{"compound": "LiCuHBr", "space_group": "R3m", "system": "(11-20) surface, 3.8 Å film", "method": "PBE", "EA [eV]": 2.3}
{"compound": "C49 zirconium disilicide(001) surface", "system": "5.5 Å film", "method": "PBEsol", "mean distance to the closest neighbouring atom [angstrom]": 2.526, "geometric slab thickness excluding atomic radii [angstrom]": 3.806, "minimum atomic pair distance r_min [angstrom]": 2.370}